r2SCAN run on VRuB2 (space group Pmc21) finished: plasma frequency = 3.03 eV, Fermi velocity vF (rms) = 2.27 ×10⁵ m/s, ρ0λ product = 13.5 ×10⁻¹⁶ Ω m², minimum unscreened plasma frequency = 2.57 eV, maximum plasma energy ħω_p = 3.37 eV, ρλ product along the best axis = 10.4 ×10⁻¹⁶ Ω m²
r2SCAN run on HfZr₅N₅ (space group C2/m, no. 12) finished: plasma frequency = 4.22 eV, Fermi velocity vF (rms) = 4.65 ×10⁵ m/s, ρ0λ product = 14.8 ×10⁻¹⁶ Ω m², minimum unscreened plasma frequency = 3.29 eV, maximum plasma energy ħω_p = 4.75 eV, ρλ product along the best axis = 12.6 ×10⁻¹⁶ Ω m²
r2SCAN+rVV10 run on AgBrCl (space group Cm, no. 8) finished: plasma frequency = 0.51 eV, Fermi velocity vF (rms) = 1.21 ×10⁵ m/s, ρ0λ product = 256 ×10⁻¹⁶ Ω m², minimum unscreened plasma frequency = 0.12 eV, maximum plasma energy ħω_p = 0.71 eV, ρλ product along the best axis = 137 ×10⁻¹⁶ Ω m²
r2SCAN run on CoNi₂Pt₆ (space group Fmmm, no. 69) finished: plasma frequency = 6.61 eV, Fermi velocity vF (rms) = 5.43 ×10⁵ m/s, ρ0λ product = 7.40 ×10⁻¹⁶ Ω m², minimum unscreened plasma frequency = 5.88 eV, maximum plasma energy ħω_p = 6.99 eV, ρλ product along the best axis = 6.64 ×10⁻¹⁶ Ω m²
r2SCAN run on Ba₂Pd₃Al₉ (space group C2/c, no. 15) finished: plasma frequency = 2.77 eV, Fermi velocity vF (rms) = 4.90 ×10⁵ m/s, ρ0λ product = 33.5 ×10⁻¹⁶ Ω m², minimum unscreened plasma frequency = 1.83 eV, maximum plasma energy ħω_p = 3.16 eV, ρλ product along the best axis = 26.7 ×10⁻¹⁶ Ω m²
r2SCAN run on LuZrSb (space group I4/mmm, no. 139) finished: plasma frequency = 3.43 eV, Fermi velocity vF (rms) = 3.47 ×10⁵ m/s, ρ0λ product = 15.8 ×10⁻¹⁶ Ω m², minimum unscreened plasma frequency = 2.90 eV, maximum plasma energy ħω_p = 3.67 eV, ρλ product along the best axis = 13.8 ×10⁻¹⁶ Ω m²
r2SCAN run on NbCuSi₂ (space group P4/nmm, no. 129) finished: plasma frequency = 2.22 eV, Fermi velocity vF (rms) = 3.98 ×10⁵ m/s, ρ0λ product = 45.7 ×10⁻¹⁶ Ω m², minimum unscreened plasma frequency = 2.12 eV, maximum plasma energy ħω_p = 2.42 eV, ρλ product along the best axis = 41.4 ×10⁻¹⁶ Ω m²
r2SCAN run on La₃Ni₇Rh₂ (space group R-3m, no. 166) finished: plasma frequency = 2.27 eV, Fermi velocity vF (rms) = 2.14 ×10⁵ m/s, ρ0λ product = 23.6 ×10⁻¹⁶ Ω m², minimum unscreened plasma frequency = 2.24 eV, maximum plasma energy ħω_p = 2.32 eV, ρλ product along the best axis = 22.6 ×10⁻¹⁶ Ω m²